RhPtCa2Si2 (P21/m), biaxially strained by +0.75% in the (001) plane by GGA-PBEsol → atomic volume 19.5 Å³ per atom
W3NbSSe7 (P3m1), at a pressure of 4.5 GPa by rev-vdW-DF2 → atomic volume 19.1 Å³ per atom
epsilon-TeI4, biaxially strained by -1.2% in the (001) plane by rev-vdW-DF2 → atomic volume 41.0 Å³ per atom
ULi2S3 (C2/m) by PBEsol+U → magnetic moment 0.33 μ_B/atom
Sr2Ca2SiGe (Imma) by GGA-PBEsol → lattice parameter a 6.906 Å, cell length b 6.906 Å, c 15.40 Å, crystal density 3.221 g/cm³, ⟨dNN⟩ 3.046 Å
Ta8Sb (I4/mmm) by HSE06 hybrid DFT → calculated band gap 0.00 eV
V2HfSSe5 (P3m1) by HSE12 → magnetic moment 0.23 μ_B/atom
NiPtIr6 (P4/nmm) by r2SCAN meta-GGA → calculated band gap 0.00 eV